Computed values

HSE06 ΔSCF on r²SCAN+rVV10 geometries predicts that a surface Si atom (bonded to 3 Ge, and to Cl of the adsorbate; 0.6 Å below the adsorbate-free surface's top heavy atom) beside intact adsorbed TaCl5 on bare Si0.5Ge0.5(100), with buckled dimers (p(2×2)) (coverage 0.82 per nm²) (remark: its lab check passed, but had no case like this; one random arrangement of the alloy; partly dissociated, with a bond stretched by over 18%) has a Si 2p3/2 BE (vs. E$_{vac}$ of the adsorbate-free surface, one-point calibration to experiment) of 104.99 eV and a Si 2p3/2 CLS relative to the substrate component of 0.76 eV. HSE06 ΔSCF on r²SCAN+rVV10 geometries gives a Si atom (in C4H13N2Si; bonded to H and 2 N, and to O of the surface) of the adsorbed product of the step O-H* + SiH(NMe2)3 → O-SiH(NMe2)2* + HNMe2 on hydroxylated monoclinic HfO2(-111), with 2.3 terminal OH, 2.3 bridging OH and 2.3 H2O per nm² (coverage 0.76 per nm²) (remark: its lab check passed, but had no case like this; the product may have lower forms) a Si 2p3/2 BE (vs. E$_{vac}$ of the adsorbate-free surface, one-point calibration to experiment) of 106.03 eV. r²SCAN ΔSCF on r²SCAN+rVV10 geometries predicts that a surface Si atom (bonded to F and 3 Si, and to N of the adsorbate; 1.2 Å below the adsorbate-free surface's top heavy atom) beside intact adsorbed HfCp(NMe2)3 on Si(100)-(2×1), with one F on each dimer atom (coverage 0.85 per nm²) (remark: its lab check passed, but had no case like this; partly dissociated, with a bond stretched by over 18%; at best metastable, as a reacted form is lower) has a Si 2p3/2 BE (vs. E$_{vac}$ of the adsorbate-free surface, one-point calibration to experiment) of 106.74 eV, a Si 2p3/2 CLS relative to the substrate component of 1.20 eV, an initial-state contribution to the substrate-referenced silicon 2p3/2 binding-energy shift of 0.91 eV and a final-state component of the Si 2p3/2 CLS (referenced to the substrate line) of 0.29 eV. HSE06 ΔSCF on r²SCAN+rVV10 geometries predicts that a surface Si atom (bonded to 3 N, and to Cl of the adsorbate; 0.2 Å above the adsorbate-free surface's top heavy atom) beside intact adsorbed SiCl4 on pristine β-Si$_3$N$_4$(10$\bar{1}$0) (coverage 0.76 per nm²) (remark: its lab check passed, but had no case like this; at best metastable, as a reacted form is lower) has a Si 2p3/2 BE (vs. E$_{vac}$ of the adsorbate-free surface, one-point calibration to experiment) of 108.42 eV and a Si 2p3/2 CLS relative to the substrate component of 0.98 eV.